DFT results

ordered Sn0.5Ge0.5S0.5Se1.5 [P3m1] (+2.4% biaxial strain in the (0001) plane) was studied in HSE12s, where its calculated smallest direct gap equals 1.128 eV.

Within DD-r²SCANH, RbKZnTe [F-43m] is found to have a calculated smallest direct gap of 2.717 eV.

Measurements on CuBr (zinc blende, F-43m) at ambient pressure find a band gap of 3.07 eV (0 K, direct). Within GLLB-SC, CuBr [P63mc] (at 3 GPa) is found to have a calculated smallest direct gap of 2.332 eV.

Within evGW0@r²SCAN, Zn2AuAg3O8 [P-1] is found to have a calculated smallest direct gap of 2.293 eV.

Within DFT-PBEsol, AlAgGeO4 [I-4] (-2.4% biaxial strain in the (001) plane) is found to have a calculated smallest direct gap of 0.908 eV.

Al10In2AsP7Sb4 [Cm] was studied in SCAN0, where its calculated smallest direct gap equals 1.611 eV.

Sr2GeF8 [C2/m] was studied in DFT-r2SCAN, where its calculated smallest direct gap equals 6.132 eV.

Within DFT-HSE06, Zn4Se3S [P-43m] is found to have a calculated smallest direct gap of 2.659 eV.

Within DFT-HSE06, InB3N4 [Amm2] is found to have a calculated smallest direct gap of 1.964 eV.

Ta2SrBa3O9 [P63/m] (at 9 GPa) was studied in DFT-HSE06, where its calculated smallest direct gap equals 5.768 eV.

AlBN2 [R3m] (on the lattice of GaBN2) was studied in DFT-HSE06, where its calculated smallest direct gap equals 5.320 eV.

Within TPSSh, InNaPH [P63mc] is found to have a calculated smallest direct gap of 2.222 eV.